Computed values

O-site N dopant in low-density a-InGaZnO4 (4.75 g/cc), O site originally coordinated by two Ga at 1.86 and 1.89 Å and one In at 2.23 Å by r²SCAN (remark: a learned potential made the glass; not checked against measurements, and a related check on crystals missed; the RPA puts such levels lower in energy; one site in one model; includes a lasting rearrangement of the glass) -> transition level below conduction band (+1/-1) 0.80 eV